Simulation summary

At the r2SCAN meta-GGA level, tetragonal FeGe$_{4}$Mn$_{3}$U$_{2}$ [P4/nmm, tetragonal] shows a formation energy from the elements of -0.35 eV per atom.

At the r2SCAN meta-GGA level, orthorhombic CuFe$_{2}$LiS$_{2}$Te$_{2}$ [P222$_{1}$, orthorhombic] shows a largest atomic magnetic moment of 3.36 μ_B, a spontaneous magnetization of 0.00 T and an energetic preference for ferromagnetism over the lowest-lying alternative ordering of -356.6 meV per magnetic atom.

At the r2SCAN meta-GGA level, double perovskite Ba$_{2}$CdO$_{6}$Te shows a formation energy from the elements of -2.17 eV per atom.

According to HSE06 hybrid DFT, LiVF3 [Fddd] has a calculated minimum vertical gap between the valence and conduction bands of 4.22 eV.

According to HSE06 hybrid DFT, tetragonal La$_{2}$O$_{4}$Sr [I-42d, tetragonal] has a calculated band gap of 5.36 eV.

At the r2SCAN meta-GGA level, orthorhombic KNiO$_{4}$V [Pna2$_{1}$, orthorhombic] shows a ρ$_{calc}$ of 3.36 g cm⁻³, an E$_{compound}$ − E$_{competing}$ phases of 71 meV atom⁻¹ and a cohesion energy of 5.18 eV per atom.

At the r2SCAN meta-GGA level, tetragonal AlCoRuZr [I-4m2, tetragonal] shows a V/N of 14.7 Å³/atom.

At the DFT (PBE) level, famatinite Cu$_{3}$S$_{4}$Sb shows a ρ$_{calc}$ of 4.58 g cm⁻³, an E$_{compound}$ − E$_{competing}$ phases of -6 meV atom⁻¹, a cohesion energy of 3.42 eV per atom and a DOS at the Fermi level of 0.29 per eV per atom. In experiments on Cu3S4Sb (I-42m), the density is 4.66 g/cm³ (famatinite).

According to r2SCAN meta-GGA, rhombohedral Na$_{3}$O$_{8}$Sc$_{4}$Ti$_{2}$ [R-3m, rhombohedral] has a V/N of 11.7 Å³/atom.

According to r2SCAN+U, cubic F$_{3}$TlV [Pm-3m, cubic] has a formation energy from the elements of -2.61 eV per atom.

According to r2SCAN meta-GGA, orthorhombic Al$_{2}$AuLu [Cmcm, orthorhombic] has a V/N of 18.6 Å³/atom.

According to r2SCAN+rVV10, trigonal Br$_{6}$CrSc [P-31c, trigonal] has a current spin polarization along the optimal direction of 0.0 %, a max. AM spin splitting of 0.00 eV and an average altermagnetic spin splitting of 0.000 eV.

According to crystal optics for second-harmonic generation (r2SCAN+rVV10's bands, shifted to HSE06's gap), rhombohedral NbO$_{6}$ScSn$_{2}$ [R3m, rhombohedral] (wavelength: 1064) has a SHG walk-off angle (best PM direction, 1064 nm fundamental) of 2.5 degrees, a birefringence Δn at 1064 nm of 0.126 and a short-wavelength phase-matching limit of the SHG output of 489 nm.

At the DFT (PBE) level, triclinic Na$_{8}$O$_{9}$Ta$_{2}$ [P-1, triclinic] shows a ρ$_{calc}$ of 4.09 g cm⁻³, an E$_{compound}$ − E$_{competing}$ phases of 91 meV atom⁻¹ and a cohesion energy of 4.82 eV per atom.

At the HSE06 hybrid DFT level, hexagonal LuRbSe$_{2}$ [P6$_{3}$/mmc, hexagonal] shows a calculated band gap of 2.96 eV.

According to DFT (PBE), hexagonal Ag$_{2}$EuLi$_{3}$ [P6/mmm, hexagonal] has a net spin moment of 1.22 μ_B/atom.

According to r2SCAN meta-GGA, monoclinic LiNaS$_{3}$Sn [Cc, monoclinic] has a net spin moment of 0.00 μ_B/atom.

At the r2SCAN+rVV10 level, monoclinic BiO$_{5}$Re [P2$_{1}$, monoclinic] shows a calculated band gap of 3.15 eV.

According to r2SCAN meta-GGA, orthorhombic GaGe$_{2}$La$_{2}$ [Cmcm, orthorhombic] has a largest atomic magnetic moment of 0.18 μ_B, a spontaneous magnetization of 0.05 T, an absolute DOS spin polarization at E$_{F}$ of 1 % and an energetic preference for ferromagnetism over the lowest-lying alternative ordering of 5 meV per magnetic atom.

At the HSE06 hybrid DFT level, AgAsP2S6 [P21] shows a calculated band gap of 2.70 eV.

According to r2SCAN+rVV10, Tl2HgTiSe4 [I-42m] has a formation energy from the elements of -0.71 eV per atom.

According to r2SCAN+U, monoclinic AlCr$_{3}$O$_{6}$ [P2, monoclinic] has a largest atomic magnetic moment of 2.39 μ_B, a spontaneous magnetization of 0.00 T and an energetic preference for ferromagnetism over the lowest-lying alternative ordering of -47 meV per magnetic atom.

At the r2SCAN meta-GGA level, monoclinic AsIr$_{2}$LiMg [Cc, monoclinic] shows a calculated band gap of 0.00 eV.

At the r2SCAN meta-GGA level, cubic Br$_{6}$MnRb$_{2}$ [Fm-3m, cubic] shows a ρ$_{calc}$ of 4.10 g cm⁻³, an E$_{compound}$ − E$_{competing}$ phases of -33 meV atom⁻¹ and a cohesion energy of 2.80 eV per atom.